Computed values

## 3-layer WS2 slab with the stacking sequence AbA BcB AbA, atomic planes listed from the bottom, A/B/C for anions and a/b/c for cations
optB86b-vdW results
remark: not checked against measurements
lattice constant (fixed at the monolayer value): 3.168 Å
interlayer binding energy per van der Waals gap: 24.99 meV/Å²
change in electrostatic potential from the bottom vacuum to the top vacuum: 0.0 mV
out-of-plane 2D polarization (positive upward): 0.000 pC/m

## bilayer of α-In2Se3-type Ga2S3 (fourfold side down) on α-In2Se3-type Ga2S3 (fourfold side up) sliding from AcBbA BaAcB to AcBbA CbBaC stacking, atomic planes listed from the bottom, A/B/C for anions and a/b/c for cations
rev-vdW-DF2 results
remark: not checked against measurements
lattice constant (fixed at the monolayer value): 3.616 Å

## 5-layer stack of BN in Ab Bc Ab Ca Ab stacking, atomic planes listed from the bottom, A/B/C for anions and a/b/c for cations
r2SCAN+rVV10 results
lattice constant (fixed at the monolayer value): 2.498 Å
change in electrostatic potential from the bottom vacuum to the top vacuum: -8.9 mV
out-of-plane 2D polarization (positive upward): -0.079 pC/m

## a 4-layer stack of H-MoTe2 in AbA BcB AbA BcB stacking, sites lettered from the bottom, anions in capitals
r2SCAN+rVV10 results
lattice constant (fixed at the monolayer value): 3.536 Å

## antiparallel bilayer PtS2 sliding from AbC AcB to AbC BaC stacking, +2% in-plane biaxial strain, sites labeled bottom to top, uppercase for anions and lowercase for cations
optB86b-vdW results
remark: not checked against measurements
in-plane lattice parameter a constrained to the monolayer value with the stated strain applied: 3.615 Å
change in the potential step ΔV = V(vacuum above) − V(vacuum below): -205.9 mV
out-of-plane 2D switchable polarisation (magnitude of ΔP_z/2): 0.911 pC/m
2D stiffness coefficient C11 of a single layer: 82.2 N/m
2D stiffness coefficient C12 of a single layer: 18.6 N/m

## 5-layer stack of WSe2 in AbA CaC BcB CaC AbA stacking, atomic planes listed from the bottom, A/B/C for anions and a/b/c for cations
optB86b-vdW results
remark: not checked against measurements
lattice constant (fixed at the monolayer value): 3.297 Å
interlayer binding energy per van der Waals gap: 24.83 meV/Å²
change in electrostatic potential from the bottom vacuum to the top vacuum: 0.0 mV
out-of-plane 2D polarization (positive upward): 0.000 pC/m

## antiparallel bilayer of MoSe2 on WSe2 sliding from AbA BaB to AbA CbC stacking, bottom-up stacking notation, uppercase anions, strained into a commensurate 1×1 cell
DFT-LDA results
remark: not checked against measurements
in-plane lattice constant: 3.248 Å
change in the potential step ΔV = V(vacuum above) − V(vacuum below): 3.2 mV
out-of-plane 2D switchable polarisation (magnitude of ΔP_z/2): 0.014 pC/m
barrier to interlayer sliding (initial stacking AbA BaB): 38.31 meV per unit cell
sliding energy barrier per unit area from AbA BaB stacking: 4.192 meV/Å²
energy barrier E_b for sliding away from the AbA CbC registry: 2.28 meV per unit cell

## antiparallel bilayer PtSe2 sliding from AbC AcB to AbC BaC stacking, +2% in-plane biaxial strain, sites labeled bottom to top, uppercase for anions and lowercase for cations
DFT-LDA results
remark: not checked against measurements
in-plane lattice parameter a constrained to the monolayer value with the stated strain applied: 3.752 Å
change in the potential step ΔV = V(vacuum above) − V(vacuum below): -209.7 mV
out-of-plane 2D switchable polarisation (magnitude of ΔP_z/2): 0.929 pC/m
interlayer slip barrier: 38.66 meV per unit cell
area-normalised energy barrier to interlayer sliding: 3.171 meV/Å²
τ_max for interlayer sliding: 740 MPa

## α-In2Se3 homobilayer (both tetrahedrally coordinated sides at the interface) switching from AcBbA BcCaB to AcBbA CaAbC by interlayer sliding, -4% in-plane biaxial strain, sites labeled bottom to top, uppercase for anions and lowercase for cations
optB86b-vdW results
remark: not checked against measurements; a layer's own planes slip at some shifts, so it may keep its form only by symmetry
in-plane lattice parameter a constrained to the monolayer value with the stated strain applied: 3.885 Å
change in the potential step ΔV = V(vacuum above) − V(vacuum below): 32.9 mV
out-of-plane 2D switchable polarisation (magnitude of ΔP_z/2): 0.145 pC/m

## 5-layer stack of MoS2 in AbA CaC AbA BaB AbA stacking, atomic planes listed from the bottom, A/B/C for anions and a/b/c for cations
r2SCAN+rVV10 results
lattice constant (fixed at the monolayer value): 3.171 Å

## antiparallel bilayer of WS2 on MoS2 sliding from AbA BaB to AbA CbC stacking, bottom-up stacking notation, uppercase anions, strained into a commensurate 1×1 cell
r2SCAN+rVV10 results
remark: not checked against measurements
in-plane lattice constant: 3.172 Å
MoS2 layer strain (biaxial): 0.03 %
WS2 layer strain (biaxial): -0.03 %
change in the potential step ΔV = V(vacuum above) − V(vacuum below): -1.4 mV
out-of-plane 2D switchable polarisation (magnitude of ΔP_z/2): 0.006 pC/m
interlayer binding energy for AbA BaB stacking: 21.84 meV/Å²

## 4-layer stack of InSe in AbbA BccB CbbC BaaB stacking, atomic planes listed from the bottom, A/B/C for anions and a/b/c for cations
optB86b-vdW results
remark: not checked against measurements
lattice constant (fixed at the monolayer value): 4.022 Å
interlayer binding energy per van der Waals gap: 18.72 meV/Å²
change in electrostatic potential from the bottom vacuum to the top vacuum: -14.8 mV
out-of-plane 2D polarization (positive upward): -0.131 pC/m